Simulation summary

Within r2SCAN+rVV10, C8H16BrCoN4O5 [P21/m] is found to have a closest H–O contact distance of 1.00 angstrom, a closest H–C contact distance of 1.09 angstrom, a closest N–C contact distance of 1.29 angstrom, a closest N–O contact distance of 1.32 angstrom, a closest N–Co contact distance of 1.88 angstrom and a closest Co–Br contact distance of 2.38 angstrom. C8H16N2O6 [P21/c, #14] was studied in r2SCAN+rVV10, where its formation energy relative to the convex hull equals 173 meV/atom, its cohesive energy per atom equals 4.43 eV per atom and its mass density equals 1.57 g/cm^3. Within r²SCAN, Li3PaU2Se6 [C2/m, #12] is found to have a ⟨V_Bader⟩(Li) of 4.1 Å3, a ⟨V_Bader⟩(Pa) of 22.1 Å3, a ⟨V_Bader⟩(U) of 22.4 Å3 and a ⟨V_Bader⟩(Se) of 34.6 Å3. Y3ZnGa2 [P-3m1] was studied in r²SCAN, where its closest Y–Ga contact distance equals 3.03 angstrom and its closest Y–Zn contact distance equals 3.08 angstrom. Within r2SCAN+rVV10, Rb2PaUS6 [Fm-3m] is found to have a C11 of 160 GPa, a C12 of 22.8 GPa and a C44 of 20.9 GPa. Within r2SCAN+U, Ba2Cu2SbO6 [C2/m, #12] is found to have a ΔE_f of -1.91 eV per atom. Within r²SCAN, SrY3(BO3)4 [R32] is found to have an electric field gradient (EFG) V_zz at strontium nuclei of -3.15 ×10²¹ V/m², an EFG asymmetry (Sr) of 0.00, a magnitude of the Sr quadrupole coupling constant of 23.3 MHz, a Sr NQR frequency ν_NQR (highest line) of 3.88 MHz, an electric field gradient (EFG) V_zz at yttrium nuclei of -5.06 ×10²¹ V/m² and an EFG asymmetry (Y) of 0.10. Within r²SCAN, Na6IF12 [R-3, #148] is found to have an electric field gradient (EFG) V_zz at sodium nuclei of -1.54 ×10²¹ V/m², an EFG asymmetry (Na) of 0.51, a magnitude of the Na quadrupole coupling constant of 3.88 MHz, a Na NQR frequency ν_NQR (highest line) of 2.02 MHz, an electric field gradient (EFG) V_zz at iodine nuclei of -0.14 ×10²¹ V/m² and an EFG asymmetry (I) of 0.00. Within r2SCAN + spin-orbit coupling, Cs2AsH [Cmcm, #63] is found to have a valence-band spin splitting Δ_v of 0.00 meV, a valence-band spin-splitting coefficient α of 0.00 eV Å, a spin-orbit-induced spin splitting in the conduction band of 0.00 meV and a conduction band spin splitting parameter α_c of 0.00 eV Å. CsPb2PdBr8 [P-1, #2] was studied in r2SCAN+rVV10, where its CBM effective mass equals 5.00 m_0. Within r²SCAN, Fr5ReO6 [C2/m, #12] is found to have a number of electrons in occupied 5d states per Re atom of 3.9, an occupied Re 5d band center relative to the valence band maximum of -4.02 eV, a number of electrons in occupied 2p states per O atom of 5.1 and an occupied O 2p band center relative to the valence band maximum of -1.60 eV. Within r2SCAN+U, NaZnVF6 [P-31c, #163] is found to have a CBM effective mass of 16.00 m_0. Within r²SCAN, Y6GaS5 [C2/m] is found to have an energy width ΔE of the hyperbolic window of 0.00 eV and an average interband ε₂ between 800 and 2500 nm of 9.6. YInGa2I6 [R3] was studied in r2SCAN+rVV10, where its electric field gradient (EFG) V_zz at yttrium nuclei equals -0.112 ×10²¹ V/m², its EFG asymmetry (Y) equals 0.00, its electric field gradient (EFG) V_zz at indium nuclei equals 0.45 ×10²¹ V/m², its EFG asymmetry (In) equals 0.00, its magnitude of the In quadrupole coupling constant equals 8.45 MHz and its In NQR frequency ν_NQR (highest line) equals 1.41 MHz. Within r²SCAN, MnCu3Al4 [P4/mmm, #123] (remark: metallic, and in good metals electrons carry most of the heat) is found to have a K/G of 2.50, a longitudinal sound velocity of 5.95 km/s, a shear wave velocity of 3.04 km/s, an average sound speed v_avg of 3.41 km/s, a T_D of 430 K and a minimal lattice thermal conductivity (k_min) of 1.2 W/(m K). Within r²SCAN, Cs3PO3S [P21/m, #11] is found to have a CBM effective mass of 0.45 m_0.